Calculated properties

Compound	System	Functional	Remark	Result
reaction MoH2Cp2* + O* → MoH2(cyclo[CCHCHCHCH])(Cp)* + OH* on Mo(321)	-	r2SCAN+rVV10//rev-vdW-DF2	this method puts whole depositions too far uphill	reaction energy with each species adsorbed separately -0.79 eV
bare (0001) face of ruthenium	reaction [C6H17N2Si]* + TiCl4 → Cl* + [C6H17N2Si]TiCl3* at a full inhibitor layer of bis(dimethylamino)dimethylsilane (bound by SiMe2(NMe2)2 → SiC6H17N2* + ½ H2; 1.9 per nm²), 1.57 nm² cell	optB88-vdW//r2SCAN+rVV10	not checked against measurements	E(adsorbed products) − E(separated reactants) -0.69 eV
amorphous SiO2 with 4.1 OH/nm²	reaction O-H* + Ru(PhEt)(Et-chd) → O-Ru(PhEt)(Et-chd·H)* (Ru(PhEt)(Et-chd) = (1-ethyl-1,4-cyclohexadiene)(ethylbenzene)ruthenium) at a full inhibitor layer of bis(dimethylamino)dimethylsilane (bound by SiMe2(NMe2)2 + H* → SiC4H12N* + C2H7N; 2.1 per nm²), less one molecule per cell,, 1.45 nm² cell	rev-vdW-DF2//r2SCAN+rVV10	not checked against measurements; one patch of a glass that a learned potential made; the reference layer relaxed to a lower form; the slab has a lower form	E(adsorbed products) − E(separated reactants) 0.14 eV